DFT results

Calculations on V3MoB4 (space group Pmm2) with DFT-r2SCAN yield a D(EF) of 0.38 per eV per atom.
Calculations on TiSc3Li3Se8 (space group R-3m, no. 166) with DFT-r2SCAN yield a mean Li Bader volume of 3.9 Å3, a mean Sc Bader volume of 10.6 Å3, a mean Ti Bader volume of 9.8 Å3 and a mean Se Bader volume of 33.7 Å3.